{"compound": "cubic Y2O3", "system": "O_i-Ge_Y complex, charge +2, C1 symmetry, local vibrational mode: the only one found about its light atoms, mainly a stretch of O-O", "method": "PBEsol at r²SCAN's lattice", "remark": "its lab check passed, but had no case like this", "harm. freq. [cm^-1]": 944}
{"compound": "HfO2", "space_group": "Pca21", "system": "Sr on Hf's site next to Sr on Hf's site, charge 0, spin 1, about C1 symmetry, nucleus: Sr with 8 O at 2.31 to 3.09 Å, part of the defect, 3.35 Å from the atom with the most spin", "method": "r²SCAN on HSE06 geometries", "remark": "the electron may be partly the host's own; the isotropic part lacks core polarization", "isotropic ⁸⁷Sr hyperfine coupling constant [MHz]": 0.10, "axial part (A∥ − A_iso)/2 of the ⁸⁷Sr hyperfine interaction [MHz]": -0.03}
{"compound": "amorphous In-Zn oxide (In:Zn = 1:3)", "system": "In atom (with a share of the trapped electrons; neighbours O at 2.09, 2.13, 2.16 and 2.63 Å; nearest metal Zn at 2.65 Å; 3.57 Å from the defect) at interstitial H (charge -1; as a hydroxyl; nearest metals Zn at 2.3 Å, Zn at 2.4 Å, Zn at 2.5 Å, Zn at 2.5 Å and Zn at 2.5 Å)", "method": "r²SCAN", "remark": "not checked against measurements; a learned potential made the glass; it may ionize in a larger cell; metals trap two of the electrons, and in HSE06 such forms are almost never as stable as charge +1; without the cell's charged background, about 0.2 eV higher per unit of positive charge; with the core hole its sign may differ", "In 1s binding energy shift in the initial-state approximation, relative to the In mean in the pristine film [eV]": 0.31, "ΔEB(In 1s, initial state) with respect to the same site in the defect-free cell [eV]": 0.10}
{"compound": "a single Y adatom on Rh(110)", "method": "PBEsol", "remark": "the same calculation in r2SCAN+rVV10 missed its lab check on barriers", "lowest-barrier direction's hop activation energy [eV]": 0.098, "adatom migration barrier for hopping in the second most favourable direction [eV]": 1.253, "activation barrier for atomic exchange between the adatom and the surface layer [eV]": 0.662}
{"compound": "the reaction Ti(N(CH3)2)2Cl2* → Ti(CH3NCH2)(N(CH3)2)Cl2* + H* on Al-terminated Al3Ti(110) precovered with 17.1 Al per nm²", "system": "1.4 nm² cell", "method": "harmonic transition-state theory on RPBE//rev-vdW-DF2", "remark": "may be too fast, as any rise to the separated fragments isn't counted; the reactant is unbound in this method, so this means little", "log10 kf(200 °C) in s⁻¹": 3.0, "log10 kf(300 °C) in s⁻¹": 4.7, "log10 kf(400 °C) in s⁻¹": 5.9}
{"compound": "amorphous In2O3", "system": "O atom (bonded to 3 In; 3.58 Å from the defect) at interstitial H (charge -1; as a hydroxyl; nearest metals In at 2.5 Å, In at 2.6 Å, In at 2.8 Å, In at 2.9 Å and In at 3.3 Å)", "method": "LAK on r²SCAN geometries", "remark": "such values missed their lab check; a learned potential made the glass; it may ionize in a larger cell; metals trap two of the electrons, and in HSE06 such forms are almost never as stable as charge +1", "C_Q(¹⁷O) [MHz]": 4.23}
{"compound": "wurtzite GaN", "system": "Sc_Ga-B_Ga complex, charge 0, Cs symmetry, local vibrational mode: the 3rd highest of 6, mostly of atoms other than the defect's B, in a phonon gap", "method": "r²SCAN", "remark": "its lab check passed, but had no case like this", "¹¹B→¹⁰B isotope shift of the harmonic frequency for the defect's B atom [cm^-1]": 2.0, "change in harmonic vibrational frequency upon ¹⁵N labeling of one ¹⁴N located 1.75 Å from the B of the defect [cm^-1]": -5.7}
{"compound": "α-cristobalite SiO2(101) surface with a coverage of 4.9 Cl/nm²", "system": "etch step (*O)3SiCl + HCl(g) + H2O(g) → (*O)2SiCl2 + *OH + H2O(g) (HCl breaking the Si-O back bond, with H2O as the proton's relay), 1.63 nm² cell", "method": "HSE06-D3(BJ)//r²SCAN+rVV10 with a CCSD(T) cluster correction", "remark": "not checked against measurements; a better way to the gas may need less", "desorption energy of the gas-phase product [eV]": 0.37}